In$_2$O$_3$ in the amorphous phase, O atom (bonded to 4 In; 3.42 Å from the defect) at interstitial H (charge +1; as a hydroxyl; nearest metals In at 2.4 Å, In at 2.7 Å, In at 2.8 Å, In at 2.9 Å and In at 3.7 Å) by r2SCAN meta-GGA (remark: such values missed their lab check; a learned potential made the glass; the sign means little, as η is near 1) => quadrupole coupling C_Q of ¹⁷O 3.12 MHz, field-gradient asymmetry η 0.91
a-SiO$_2$ (free OH termination) + 4.1 HF(ads)/nm² in a rearranged geometry, reaction HF(g) → HF(surface, split or whole), surface unit cell of 1.45 nm² by r2SCAN+rVV10 (remark: not checked against measurements; a rebuilt layer, which a real surface needn't reach; its edge-sharing tetrahedra may be unusually reactive; one patch of a glass that a learned potential made) => mean reaction energy (from 2.8 per nm² up to this coverage) -0.88 eV
monoclinic HfO2 in P21/c, C on O's site next to Si on Hf's site, on the O site with 4 Hf neighbours at a mean 2.20 Å, net spin 1 μB at charge +1 and 0 μB at charge 0 by r2SCAN meta-GGA (remark: it has rearranged away from the named sites; one charge is never the lowest (negative U); the host also self-traps holes; such barriers missed their lab check, and real ones can be far lower) => classical capture barrier from the configuration-coordinate curves (hole capture at charge 0) 0.59 eV, Marcus capture barrier (hole capture at charge 0) 0.62 eV
amorphous Ga-Zn-O with Ga:Zn = 5:1, Ga atom (neighbours O at 1.87, 1.89, 1.99, 2.04 and 2.09 Å; nearest metal Ga at 2.80 Å; 2.22 Å from the defect) at an O vacancy holding two H (charge +1; as two H on metals; the missing O was bonded to 2 Ga and 1 Zn; nearest metals Ga at 1.8 Å, Ga at 2.2 Å, Zn at 2.3 Å, Ga at 2.9 Å and Ga at 3.2 Å) by LAK on r2SCAN geometries (remark: a learned potential made the glass; the structure isn't a minimum in HSE06; this form is never the stable one in HSE06) => net s spin on the atom (in its PAW sphere) -0.001 electrons, net p spin on the atom (in its PAW sphere) 0.000 electrons, net d spin on the atom (in its PAW sphere) 0.000 electrons